Computed values

We ran r²SCAN on a V_Si-P_Si pair in 4H-carborundum (4H polytype, charge -3, Cs symmetry, local vibrational mode: the 2nd highest of 3 found about its light atoms, mostly of atoms other than the defect's P, in a phonon gap) (remark: the defect has a further local mode, which wasn't calculated) and found that its fraction of the mode's kinetic energy on a C atom 1.85 Å from the defect's P atom is 0.45, its mode KE fraction on one nearby C is 0.15, its fraction of the mode's kinetic energy on a C atom 1.84 Å from the defect's P atom is 0.07 and its kinetic energy distribution (KED) fraction for the P atom in the defect is 0.06.
When a C atom (bonded to 2 O, and to N and 2 Ta of the surface) of intact adsorbed CO2 on bare cubic TaN(100), distorted (coverage 0.65 per nm²) is calculated with PBEsol ΔSCF on r²SCAN+rVV10 geometries (remark: its lab check passed, but had no case like this; the thin slab distorts; the surface is metastable, as it has a lower form; the slab is probably too thin, so it may be 0.4 eV off; a bond of the surface opens), the C 1s binding energy (referenced to the Fermi level, calibrated to one measured line) is 287.07 eV.
We ran RPBE on r²SCAN geometries on K migration by the vacancy mechanism in TiAl3 (I4/mmm) (on Al's site, paired with a vacancy of Al) (remark: not checked against measurements) and found that its solute–vacancy binding energy (positive = attractive) is 0.82 eV.
We ran r²SCAN on an added O atom (bonded to 5 Ti at 2.08 to 2.24 Å; in the electrode's outer plane against the amorphous HfO2) at O on N's site (in the electrode's outer plane against the amorphous HfO2) in a stack of amorphous HfO2 and amorphous SiO2 between TiN(001) electrodes with 1.7 more O per nm² (remark: one small model of the interface; the stack has a lower, rebuilt form) and found that its Bader atomic charge QB(O) in the electronic ground state is -1.39 e.
We ran r²SCAN ΔSCF on r²SCAN+rVV10 geometries on a C atom (bonded to 2 H, N and C) of intact adsorbed BuNH2 on OH-terminated m-ZrO2(-111) (4.5 bridging OH nm⁻²) (coverage = 0.75/nm2) (remark: its lab check passed, but had no case like this; a bond of the surface opens) and found that its C 1s core-level binding energy (CLBE, from the surface's pre-adsorption vacuum level, aligned to one measured peak) is 290.53 eV.
When Sb at an Si lattice site, negative Frank partial (vacancy type), in cubic elemental silicon (Fd-3m, #227) (Burgers vector 1/3⟨111⟩, line along ⟨110⟩, fault plane (111), core structure: 5/7 ring, with every atom fourfold, one defect per 15.4 Å of line) is calculated with r²SCAN (remark: this method missed its lab check), the defect–dislocation binding energy at EF = EV + 0.15 eV, positive for attraction is 0.49 eV and the defect–dislocation binding energy at EF = EV + 0.54 eV, positive for attraction is 0.49 eV.
When an O atom (bonded to 4 In at 2.08 to 2.30 Å) in a-InZnO (In:Zn = 5:1) (melt-quench model no. 5, without defects) is calculated with LAK on r²SCAN geometries (remark: such values missed their lab check; a learned potential made the glass), the nuclear quadrupole coupling constant C_Q of ¹⁷O is 1.47 MHz.
We ran G0W0@ωB97X-D3(BJ)//ωB97X-D3(BJ) on gaseous InH2(NHtBu) (name: (tert-butylamido)dihydridoindium) (remark: not checked against measurements) and found that its ionization energy of occupied level 2, counted from the highest, degenerate levels grouped is 10.6 eV, its ionization energy of occupied level 3, counted from the highest, degenerate levels grouped is 10.7 eV, its ionization energy of occupied level 4, counted from the highest, degenerate levels grouped is 12.0 eV, its ionization energy of occupied level 5, counted from the highest, degenerate levels grouped is 13.0 eV, its ionization energy of occupied level 6, counted from the highest, degenerate levels grouped is 13.1 eV and its ionization energy of occupied level 7, counted from the highest, degenerate levels grouped is 13.7 eV.
We ran PBEsol on HSE06 geometries on a Ta_Hf-Sr_Hf pair in ordered Hf0.5Zr0.5O2 (Pc, #7) (polar orthorhombic phase, Hf and Zr in alternate (001) planes, charge -2, spin 1/2, about C1 symmetry, nucleus: O with 1 Ta at 2.04 Å, 1 Zr at 2.13 Å and 1 Hf at 2.14 Å, 2.04 Å from the atom with the most spin) and found that its ¹⁷O isotropic hyperfine coupling constant is 3.97 MHz, its anisotropic ¹⁷O hyperfine coupling constant b (A∥ = a + 2b) is -2.81 MHz, its ¹⁷O CQ is 2.14 MHz and its site spin magnetisation (Voronoi-cell integration) is 0.037 electrons.
When an O_i-W_In pair in monoclinic indium gallium zinc oxide (P2/m, #10) (cations ordered, In site, first shell of 6 O with mean distance 2.19 Å, m_tot = 0 μB at q = +1 and 1 μB at q = 0, metastable (not lowest-energy) state at q = +1) is calculated with HISS (remark: such barriers missed their lab check, and real ones can be far lower), the classical activation energy for electron capture at charge +1, from the CC diagram is 0.01 eV, the Marcus electron-capture barrier, q = +1 is 0.01 eV, the classical hole-capture energy barrier from the crossing of the configuration-coordinate curves, initial charge 0 is 1.12 eV and the Marcus hole-capture barrier, q = 0 is 0.90 eV.
We ran r²SCAN on a Li_i-C_As pair in gallium(III) arsenide (charge 0, C3v symmetry, atom: the defect's Li, with 1 C, 3 As and 6 Ga as neighbours) and found that its Einstein wavenumber ν̃_E in the stiffest direction with the remaining atoms held fixed is 386 cm-1, its Einstein-oscillator wavenumber ν̃_E for one atom vibrating along its second-stiffest axis in an otherwise rigid lattice is 385 cm-1 and its single-atom vibrational frequency in the softest direction with all other atoms frozen is 353 cm-1.
We ran LDA on a bilayer of GaSe-type GaInSe2 (Se-Ga-In-Se from the bottom) in AbbA BaaB stacking (stacking listed bottom to top, anions in uppercase) (remark: not checked against measurements) and found that its vacuum-aligned VBM (upper-side vacuum) is -5.954 eV and its E_CBM w.r.t. the vacuum above the top surface is -4.890 eV.
When the point defect Gd_Al in zinc blende aluminium phosphide (F-43m, #216) is calculated with DD-RSH-CAM (remark: a charge may not be stable), the ZPL energy for electron capture by the +1 charge state is 2.10 eV, the structural relaxation energy after a defect of charge +1 captures an electron is 0.47 eV, the mean energy of the phonons coupled to electron capture by a center of charge +1 is 30 meV, the classical CC-diagram barrier to nonradiative electron trapping by a defect of charge +1 is 1.39 eV, the photoluminescence peak energy for radiative recombination of a conduction-band electron with the defect in charge state +1 is 1.63 eV and the photoluminescence linewidth at room temperature for recombination of a conduction-band electron with the defect in charge state +1 is 0.39 eV.
When the reaction Si-CH3 + HBr → Si-Br + CH4 of one molecule with one Si-CH3 bond in amorphous hydrogenated silicon carbide (a-SiC:H) containing 42 at.% hydrogen (Si40C44H60 model) (at one 1.88 Å bond picked for a low transition state, with the attacked Si bonded to 4 C, and the leaving C to 3 H and 1 Si at angles of 106°, 108° and 120° to the bond, with the molecule beside it, before it reacts) is calculated with r²SCAN+rVV10 (remark: the glass is a bond-switching model), the leaving-group distance d(Si–C_lg) at the attacked Si is 1.89 angstrom, the distance from the molecule-derived Br to the attacked Si site is 3.65 angstrom, the d(Br_molecule–H_transferred) is 1.45 angstrom and the separation between the departing carbon and the hydrogen being transferred is 2.79 angstrom.
We ran PBE0-D3(BJ)/SMD//B3LYP-D4 on Zn–Se bond cleavage in Zn(OH)(H2O)2-SeH (a cluster model of ZnSe) by OH⁻ in aqueous solution (1 M etchant, +3 explicit H2O, hydrolytic cleavage) (remark: this method missed its lab check; includes the metal's uptake of water; the metal may hold too few waters) and found that its ΔG of the reactant complex vs. separated reactants (25 °C) is -34.3 kJ/mol, its Gibbs energy at 25 °C of the activated complex (forming Zn···O, breaking Zn···Se) minus that of the isolated reactants is 12.5 kJ/mol and its G(product complex) − G(separated reactants) at 25 °C is 2.4 kJ/mol.
We ran r²SCAN-D4/SMD//B3LYP-D4 on the oxidation of the Cd–Te bond in the CdTe cluster model Cd(OH)(H2O)2-TeH by Br2 in aqueous solution (explicit solvation by 3 extra waters, 1 molar etchant, oxidation in more than one elementary step) (remark: this method missed its lab check; the change with temperature is unreliable; rough, as its top isn't a saddle; the metal has fewer neighbors than in many solids, so may react far more easily than its film; the metal may hold too few waters; ωB97M-V's barriers on metals are below measured ones) and found that its per-bond log10 TST rate (rate in s⁻¹) for 1 M etchant at T = 80 °C is 10.0.